Simulation summary

monoclinic KAu(SO₄)₂(100) surface [No. 15], top layer O, then S, O and O
functional: r2SCAN meta-GGA
outward shift δz of outer O atoms with respect to mid-slab: -0.13 Å

Sr2SnO4 [P42/ncm], (100) surface, ending in half a plane of O over O
functional: r2SCAN meta-GGA
outward shift δz of outer O atoms with respect to mid-slab: -0.38 Å

monoclinic barium azide (Ba(N₃)₂) [No. 11], (001) surface plane, top layer N, then N, N and Ba
functional: r2SCAN meta-GGA
outward shift δz of outer N atoms with respect to mid-slab: -0.07 Å

rhombohedral potassium strontium chromium oxide K₂SrCr₂O₈(011̄2) surface [No. 166], top layer O, then K
functional: r2SCAN meta-GGA
outward shift δz of outer O atoms with respect to mid-slab: 0.08 Å

tetragonal niobium iron boride Nb₂FeB₂(201) surface [No. 127], top layer B, then Nb
functional: r2SCAN meta-GGA
outward shift δz of outer B atoms with respect to mid-slab: -0.09 Å

tetragonal barium nickel fluoride Ba₂NiF₆(103) surface [No. 139], top layer half a layer of F, then F and F
functional: r²SCAN+U
outward shift δz of outer F atoms with respect to mid-slab: -0.38 Å

tetragonal YBi₂Cu₂O₄Se₂(101) surface [No. 139], top layer O, then Bi
functional: r2SCAN meta-GGA
outward shift δz of outer O atoms with respect to mid-slab: -0.04 Å

orthorhombic VRh₂Zn intermetallic [No. 47], (011) surface plane, top layer 2 Rh, then VZn
functional: r2SCAN meta-GGA
outward shift δz of outer Rh atoms with respect to mid-slab: -0.17 Å

BiSiTe3 [R-3], (01-15) surface, ending in Te over Te, Bi, Si and Te
functional: r²SCAN+rVV10
outward shift δz of outer Te atoms with respect to mid-slab: -0.05 Å

triclinic yttrium silver copper fluoride YAg₂CuF₈(110) surface [No. 2], top layer F, then F and 2 F
functional: r2SCAN meta-GGA
outward shift δz of outer F atoms with respect to mid-slab: 0.00 Å

tetragonal gallium molybdenum oxide GaMoO₄(110) surface [No. 109], top layer half a layer of O, then half a layer of O, GaMo, 2 O, 2 O and GaMo
functional: r²SCAN+U
outward shift δz of outer O atoms with respect to mid-slab: -0.29 Å

Mg3WN4 [Pmn21], (110) surface, ending in Mg over N and Mg
functional: r2SCAN meta-GGA
outward shift δz of outer Mg atoms with respect to mid-slab: -0.20 Å